DFT results

r2SCAN gives SrPdZn2Sn in Imm2, No. 44 a permittivity at 633 nm (ε1) of -4.1 and a permittivity at 633 nm (ε2) of 20.

r2SCAN predicts that MgPdAu2 in I-4m2, No. 119 has a volume of 16.5 Å³ per atom.

r2SCAN predicts that YRuPtSi2 in I-4m2, No. 119 has a field gradient Vzz (Y) of -3.15 ×10²¹ V/m², a field gradient's asymmetry (Y) of 0.00, a field gradient Vzz (Ru) of -3.51 ×10²¹ V/m², a field gradient's asymmetry (Ru) of 0.00, a quadrupole coupling size (Ru) of 39.0 MHz and a highest NQR line (Ru) of 11.7 MHz.

r2SCAN+U predicts that TiVMo2O6 in R3, No. 146 has an electrons per atom (filled shells, O 2p) of 5.0 and a band centre from the valence band top (filled shells, O 2p) of -5.12 eV.

r2SCAN gives HfTaAu in P4/nmm, No. 129 an energy of formation of -0.36 eV per atom.

r2SCAN+rVV10 shifted to the HSE06 gap predicts that CsLiSiP2 in C2/m, No. 12 has a refractive index at 589 nm (along b) of 2.62, a refractive index at 589 nm (at 34° from a) of 2.64 and a refractive index at 589 nm (at 44° from c) of 2.79.

r2SCAN predicts that TiCoAs in Pnma has a colour CIELAB (L*) of 78, a colour CIELAB (a*) of -3, a colour CIELAB (b*) of 4 and a colour CIELAB (C*) of 5.

r2SCAN+U gives AcVAsO6 in P312, No. 149 a sizes of spin moments (with spin-orbit coupling, V) of 0.81 μB.

r2SCAN+rVV10 predicts that Tl3Pu2TiTe6 in C2/m, No. 12 has a mean Bader charge (Tl) of 0.48 e, a mean Bader charge (Pu) of 1.56 e, a mean Bader charge (Ti) of 1.47 e and a mean Bader charge (Te) of -1.00 e.

r2SCAN predicts that YNi3Ga2 in P6/mmm, No. 191 has a field gradient Vzz (Ga) of -8.66 ×10²¹ V/m², a field gradient's asymmetry (Ga) of 0.56, a quadrupole coupling size (Ga) of 35.8 MHz and a highest NQR line (Ga) of 18.8 MHz.

r2SCAN gives In3GaSn in P2_1/m, No. 11 an electrons per atom (filled shells, In 5s) of 1.3, a band centre from the Fermi level (filled shells, In 5s) of -4.53 eV, an electrons per atom (filled shells, In 5p) of 1.6, a band centre from the Fermi level (filled shells, In 5p) of -3.79 eV, an electrons per atom (filled shells, Ga 4s) of 1.3 and a band centre from the Fermi level (filled shells, Ga 4s) of -5.65 eV.

r2SCAN gives YPt2Cu3 in P6/mmm, No. 191 a mean interband ε2 from 800 to 2500 nm of 46.

r2SCAN+rVV10 gives C12H22N6O10 in P-1, No. 2 an elastic constant (C45) of 0.0 GPa, an elastic constant (C46) of 1.4 GPa and an elastic constant (C56) of 3.0 GPa.

r2SCAN gives Y2RuZn2 in C2/m, No. 12 an interband ε2 (3 eV) of 12 and an interband ε2 (5 eV) of 4.9.

HSE06 gives Pd5Ag2Au2 in P-1 a calculated band gap of 0.00 eV.

r2SCAN gives NaAuGe in Imm2, No. 44 an electrons per atom (filled shells, Au 5d) of 9.7, a band centre from the Fermi level (filled shells, Au 5d) of -4.58 eV, an electrons per atom (filled shells, Ge 4s) of 1.6, a band centre from the Fermi level (filled shells, Ge 4s) of -8.37 eV, an electrons per atom (filled shells, Ge 4p) of 3.1 and a band centre from the Fermi level (filled shells, Ge 4p) of -2.88 eV.

r2SCAN with spin–orbit coupling gives CsPaOS2 in P2_1/m, No. 11 a r2SCAN gap with the coupling of 2.32 eV.

r2SCAN gives Y5Mg4Zn in P4/mmm, No. 123 an elastic constant (C11) of 69.3 GPa, an elastic constant (C12) of 33.8 GPa, an elastic constant (C13) of 39.7 GPa, an elastic constant (C33) of 60.7 GPa, an elastic constant (C44) of 48.2 GPa and an elastic constant (C66) of 41.3 GPa.

r2SCAN predicts that FeNiP in P4/nmm, No. 129 has a resistivity times mean free path along worst axis of 35.9 ×10⁻¹⁶ Ω m².

r2SCAN predicts that LiNbO3-type PbZnO3 has a hole mass (in the ab plane) of 2.2 m_e and a hole mass (along c) of 3.1 m_e.

r2SCAN gives HfNb3O6 in R-3, No. 148 a bulk over shear modulus of 2.19, a longitudinal sound speed of 6.10 km/s, a transverse sound speed of 3.25 km/s, a mean sound speed of 3.63 km/s, a Debye temperature of 449 K and a minimum lattice thermal conductivity of 1.2 W/(m K).

r2SCAN predicts that silver lanthanum double tungstate (LaAgW2O8) in C2/m, No. 12 has an energy of formation of -2.46 eV per atom.

r2SCAN predicts that NaPuMoO4(SeO4) in I-4, No. 82 has an effective density of valence states at 300 K of 7.5e+20 per cm³, a distance to the next valence band of its spin of 0.18 eV and a distance to the valence top of the other spin of 2.98 eV.

r2SCAN+U gives MnWF6 in R-3, No. 148 a mean electron mass of 26.00 electron masses.